## tetragonal Ta2Nb2Mn [I4/mmm, No. 139], (110) face, t_film = 8.9 Å
r²SCAN+rVV10 results
E_surf: 2.81 J m-2

## orthorhombic TaSn2 [Fddd, No. 70], (010) face, t_film = 4.9 Å
PET-OMAD-S (machine-learned potential) results
E_surf: 1.28 J m-2

## tetragonal Hf5In3 [P4/mmm, No. 123], (110) face, t_film = 10.9 Å
BEEF-vdW results
remark: doubtful: it includes the strain energy of another functional's geometry
E_surf: 1.55 J m-2

## orthorhombic Ta5Sn [Cmmm, No. 65], (010) face, t_film = 20.5 Å
rev-vdW-DF2 results
remark: doubtful: it includes the strain energy of another functional's geometry
E_surf: 3.18 J m-2

## tetragonal ordered YAs0.2Sb0.8 [I4/mmm, No. 139], (100) face, t_film = 4.3 Å
SevenNet-0 (machine-learned potential) results
E_surf: 0.88 J m-2

## monoclinic Ti4MoBi [C2/m, No. 12], (110) face, t_film = 12.9 Å
DFT-HSE06 results
remark: doubtful: it includes the strain energy of another functional's geometry
E_surf: 1.76 J m-2

## trigonal Sc2AuGa3 [P3m1, No. 156], (11-20) face, t_film = 4.3 Å
DFT-r2SCAN results
E_surf: 1.41 J m-2

## NiCu2 [P-3m1], (0001) surface, 12.2 Å film
WC results
remark: doubtful: it includes the strain energy of another functional's geometry
E_surf: 1.71 J m-2

## orthorhombic YTaN2 [Pnma, No. 62], (010) face, t_film = 4.8 Å
PET-MAD-S 1.6 (machine-learned potential) results
E_surf: 2.12 J m-2

## trigonal K2PbSnAs2 [P3m1, No. 156], (11-20) face, t_film = 6.3 Å
rev-vdW-DF2 results
remark: doubtful: it includes the strain energy of another functional's geometry
E_surf: 0.45 J m-2

## orthorhombic CaZnO2 [Pnma, No. 62], (001) face, t_film = 5.3 Å
HISS results
remark: doubtful: it includes the strain energy of another functional's geometry
E_surf: 0.89 J m-2

## YScSi [I4/mmm], (001) surface, 7.6 Å film
DFT-PBEsol results
E_surf: 1.02 J m-2

## tetragonal Ti4VBi2 [I4/mcm, No. 140], (101) face, t_film = 11.4 Å
DFT-PBEsol results
E_surf: 1.60 J m-2

## tetragonal Ba2TaS2Se2 [I4/mmm, No. 139], (100) face, t_film = 11.9 Å
r²SCAN+rVV10 results
E_surf: 0.71 J m-2

## Cu2GeS3 [Cmc21], (010) surface, 9.6 Å film
SevenNet-0 (machine-learned potential) results
E_surf: 0.28 J m-2

## V4Mo5 [C2/m], (110) surface, 11.2 Å film
DFT-HSE06 results
remark: doubtful: it includes the strain energy of another functional's geometry
E_surf: 3.35 J m-2